DFT results

PBEsol on HSE06 geometries run on baddeleyite-type HfO2, Ta at the Hf position paired with In at the Hf position, charge +1, spin 1/2, about C1 symmetry, nucleus: O with 3 Hf at 2.03 to 2.16 Å, 2.74 Å from the atom with the most spin finished: isotropic ¹⁷O hyperfine constant A_iso = -5.32 MHz, uniaxial hyperfine constant b of the oxygen-17 nucleus (A∥ = a + 2b) = -13.8 MHz, ¹⁷O quadrupole coupling constant = -1.44 MHz, N↑ − N↓ in the atom's Voronoi cell = 0.089 electrons